Computed values

## clean a-InGaZnO₄ slab, surface Zn atom (bonded to 3 O, and to Cl of the adsorbate; 1.5 Å below the adsorbate-free surface's top heavy atom; one of 2 alike) beside reacted SiMe3Cl (split into C3H9Si (on O) and Cl (on Zn)), 0.86 nm⁻² coverage
r²SCAN ΔSCF on r²SCAN+rVV10 geometries results
remark: its lab check passed, but had no case like this; one small patch, and a learned potential made the glass; its calibration, in a metal, may not carry over; other products may be lower
binding energy Eb of the zinc 2p3/2 level with respect to the vacuum level of the surface without adsorbates (calibrated to one measured line): 1027.47 eV

## hydroxylated wurtzite ZnO(0001), with 5.6 bridging OH per nm², surface Zn atom (bonded to 3 O, and to Cl of the adsorbate; 1.3 Å below the adsorbate-free surface's top heavy atom) beside reacted SiMe3Cl (split into C3H9Si (on O) and Cl (on Zn)), coverage 0.92 per nm²
PBEsol ΔSCF on r²SCAN+rVV10 geometries results
remark: its lab check passed, but had no case like this; the slab has an unscreened polarization field; the slab's own field lowers the top's lines by roughly 0.2 eV against the substrate's; its calibration, in a metal, may not carry over; other products may be lower
binding energy Eb of the zinc 2p3/2 level with respect to the vacuum level of the surface without adsorbates (calibrated to one measured line): 1024.41 eV